mBEEF gives tetragonal ordered LiSn₀.₅Ge₀.₅Se₂ (I-42m, tetragonal) (remark: doubtful: it relaxed to a cell whose proportions differ from the given one's by over 8%) a calculated Eg^dir of 1.597 eV.
HSE06 gives monoclinic GaAsAl₄N₂P₄ (Cm, monoclinic) (using the InGaAl₄N₂P₄ cell parameters) a calculated Eg^dir of 1.468 eV.
PBEsol gives B2 RhIn (-1.5% (001) biaxial strain) a N(E) within ~0.2 eV of EF of 0.392 states/eV per atom, a Fermi-surface average of vF of 5.311 10⁵ m/s and a direction-averaged in-plane stress σip (positive for tension) of 0.888 GPa.
HSE06+D3 predicts that CdI2-type SnSe₂ (-0.75% (10-10) biaxial strain) has a unit-cell parameter c of 6.373 Å, a ρ of 5.755 g/cm3, an average nearest-neighbor distance ⟨dNN⟩ of 2.693 Å, a shortest Sn–neighbor distance in the first coordination shell of 2.693 Å, a longest Sn–neighbour distance in the first coordination sphere of 2.705 Å and a (10-10) out-of-plane strain of 0.246 %. Experiment gives unstrained SnSe2 (P-3m1) a = 3.81, c = 6.14 Å (single crystal). Experiment gives unstrained SnSe2 (trigonal, P-3m1) a density of 6.01 g/cm³.
r²SCAN gives Cu2CdGeSeS3 (P1) (P1 order with 67% unlike pairs) an E − E(Cm order, 67% unlike pairs) of 15.11 meV/atom.
MN12-SX gives Bi2S3 (P31c) (+1.6% biaxial strain in the (0001) plane) a calculated Eg^dir of 1.888 eV. When Bi2S3 (Pnma) is measured, the smallest direct gap is 1.7 eV (electrodeposited film).
HSE06 predicts that cubic Cs₃SbBr₆ (Fm-3m, cubic) has a calculated Eg^dir of 3.596 eV.
PET-OMAD-S (machine-learned potential) gives InGaPSb (Pmmm) an E_f of 0.20 eV atom⁻¹.